1. gaseous SiMeCl3, name: trichloro(methyl)silane: ωB97M-V//ωB97X-D3(BJ) change in cation energy upon geometry optimization from the neutral structure -0.77 eV
2. gaseous SnHMe2, name: hydridodimethyltin: ωB97M-V//ωB97X-D3(BJ) change in cation energy upon geometry optimization from the neutral structure -0.88 eV, energy change of the anion on relaxation from the neutral geometry -0.59 eV
3. gaseous La(OMe)3, name: trimethoxolanthanum: ωB97M-V//ωB97X-D3(BJ) change in cation energy upon geometry optimization from the neutral structure -0.94 eV, energy change of the anion on relaxation from the neutral geometry -0.04 eV
4. gaseous AlMe2(SMe), name: (methanethiolato)dimethylaluminium: ωB97M-V//ωB97X-D3(BJ) change in cation energy upon geometry optimization from the neutral structure -0.43 eV